Simulation summary

1. orthorhombic LaLuO3: DD-RSH-CAM with spin-orbit coupling calculated difference between the lowest direct and fundamental band gaps (E_dir − E_g) in DD-RSH-CAM 0.00 eV